First-principles data

RPBE gives a Si dangling bond (backed by three O) near the interface of SiO2 on Si(001) (3.1 Å into the amorphous SiO2 from interface 1, total charge 0, reaction: Si• + HF → Si-F + H) (remark: one path at one site in one model; not checked against measurements) an energy change from the isolated neutral dangling bond and gaseous HF to the initial state of -0.11 eV, an energy of the transition state with respect to the neutral dangling bond plus free HF of 0.69 eV and a reaction energy for infinitely separated reactants and products of -0.78 eV.